formula; symmetry; case; theory; remark; result; lab value
TiWMo2Se6Te2; Cm; +0.5% biaxial strain in the (100) plane; PBE+D3(BJ); -; "lattice constant a 26.48 Å; lattice constant b 3.353 Å; lattice constant c 5.879 Å; density 7.517 g/cm³; mean distance to the nearest neighbour 2.563 Å; shortest distance from W to its first shell of neighbours 2.533 Å"; -
ZrHf3O8; P-4m2; -; GGA-PBEsol; -; calculated band gap 3.96 eV; -
TaNbO5; Pmc21; biaxial ε∥ = +1.5%, (010) plane; GGA-PBE; -; calculated smallest direct gap 2.633 eV; -
PtSSe; -; 2D sheet, in-plane strain: +2%, biaxial; GGA-PBEsol; -; "mean distance to the nearest neighbour 2.444 Å; height between the outermost atoms 2.442 Å; shortest distance from Pt to its first shell of neighbours 2.423 Å; longest distance from Pt to its first shell of neighbours 2.486 Å"; -
InGa4AlP6; R3; biaxially strained by +2% in the (0001) plane, cell otherwise fixed; GGA-PBEsol; doubtful; static dielectric constant 12.9; -
2H-PbI2; -; biaxial ε∥ = -0.75%, (0001) plane; GW (G0W0 from LDA); -; calculated band gap 3.12 eV; unstrained PbI2 (P-3m1): band gap = 2.32 eV (298 K, direct)
BaCaTi2O6; P4mm; -; rigid-ion Morse (force field); "doubtful; without LO-TO splitting"; highest zone-center phonon frequency 756 cm-1; -
VFeB; P-62m; -; GGA-PBEsol; doubtful; net magnetic moment 0.11 μB/atom; -